According to PET-MAD-S 1.6 (machine-learned potential), trigonal BiCs$_3$SbCl$_9$ (P3m1, trigonal) has a formation energy of -1.70 eV/atom. At the PET-OMat-S (machine-learned potential) level, HfZrN2 (P4mm) shows a formation energy of -1.81 eV/atom.